Calculated properties

crystal	method	remark	Em of the Pb–vacancy complex on Rh sites [eV]
bulk diffusion of Pb in Rh	RPBE	the same calculation in r2SCAN missed its lab check	1.80